Mn3Cr2Si3O12 (Ia-3d) by r²SCAN+U → magnetisation μ_0M 1.20 T
BaGaTeO6 (P-31c) by r²SCAN → magnetisation μ_0M 0.086 T, spin polarization P at the Fermi energy -100 %
MnFe₇ (I4/mmm) by r²SCAN → magnetisation μ_0M 2.67 T, spin polarization P at the Fermi energy -61 %
GdTiO3 (Pnma) by r²SCAN+U → magnetisation μ_0M 1.18 T [experimental value: saturation moment per atom 1.16 μB (at high field, magnetization)]
NiPtF₆ (R3̄) by r²SCAN+U → magnetisation μ_0M 0.24 T [experimental value: saturation moment per atom 0.136 μB (LiSbF6 type, 4.2 K, magnetization vs 1/H)]
CuNi₂O₄ (Fd3̄m) by r²SCAN → magnetisation μ_0M 0.17 T, spin polarization P at the Fermi energy 100 %
U₂RhC₂ (I4/mmm) by r²SCAN → magnetisation μ_0M 0.41 T, spin polarization P at the Fermi energy 73 %
Y₂Fe₂O₇ (Fd3̄m) by r²SCAN+U → magnetisation μ_0M 0.74 T, spin polarization P at the Fermi energy 100 %
Sc3TiO6 (P-1) by r²SCAN+U → magnetisation μ_0M 0.10 T
C₁₂H₈CoN₁₀ (C2/m) by r²SCAN+rVV10 → magnetisation μ_0M 0.033 T
Fr3V2Br9 (P63/mmc) by r²SCAN+U+rVV10 → magnetisation μ_0M 0.099 T
orthorhombic perovskite BaPuO₃ by r²SCAN → magnetisation μ_0M 0.55 T
6R-TaS2 (R3m) by r²SCAN+rVV10 → magnetisation μ_0M 0.049 T, spin polarization P at the Fermi energy -33 %
U₂IrC₂ (I4/mmm) by r²SCAN → magnetisation μ_0M 0.40 T, spin polarization P at the Fermi energy 64 %
Sr₂MgRuO₆ (C2/m) by r²SCAN → magnetisation μ_0M 0.19 T, spin polarization P at the Fermi energy 100 %